crystal  symmetry  system  functional  remark  result
CoTi2O2(PO4)2  P2_1/c, No. 14  -  r2SCAN+U  the magnetic order is undecided  magnetic moment per atom 0.20 μB per atom
NdMnTi2O6(0 0 1)  P4_2/nmc, No. 137  -  r2SCAN  -  γ_surf 1.40 J m-2
PdInSn(1 1 1)  F-43m, No. 216  -  RPBE  on the In side of (111), C next to In, H to Pd  DFT-RPBE energy of side-by-side CH4 dissociation products 1.30 eV
K4Sn3GeO6  R3, No. 146  -  r2SCAN+rVV10  -  shear modulus G 21 GPa; Young's modulus E 51 GPa
CrC16S7F48  P1, No. 1  -  G0W0 with the Bethe-Salpeter equation (from r2SCAN)  -  calculated G0W0+BSE optical gap 1.95 eV; lowest G₀W₀-BSE excitation energy at Q = 0 1.95 eV; calculated exciton binding energy included in the optical gap 4.30 eV
AlGeSe  R-3m, No. 166  -  HSE06+D3  -  volume per atom 23.3 Å^3/atom
Sn3V4O16  C2/m  -  r2SCAN  -  volume per atom 13.4 Å^3/atom
MnV2Se3  P-6m2  -  HSE06  -  calculated bandgap 2.17 eV
In2V3Cl8  P6_3/mmc, No. 194  -  r2SCAN+rVV10  the magnetic order is undecided  FM stabilisation energy against the most favourable competing order -38 meV per magnetic atom
Sc3Hf2Pt3  P6_3/mcm, No. 193  -  a learned potential, on a structure that the potential relaxed and DFT didn't  -  volume of the MLFF-optimized structure without DFT optimization 19.27 Å^3/atom; energy of formation ΔEf from a machine-learned interatomic potential at the geometry optimized with that potential rather than DFT -0.964 eV/atom; ΔE_MLIP vs. competing phases (MLIP-relaxed, not DFT-relaxed) 52 meV per atom
HgCd2SeS2(1 0 0)  Cmc2_1, No. 36  -  HSE06, as a correction to r2SCAN+rVV10  -  ionisation energy (IE) of the most stable crystal face calculated with HSE06 6.27 eV; HSE06 electron affinity 4.83 eV
Ba5Pt2Ga2O5  P4/mmm  (001) surface  r2SCAN  -  γ_surf 0.46 J m-2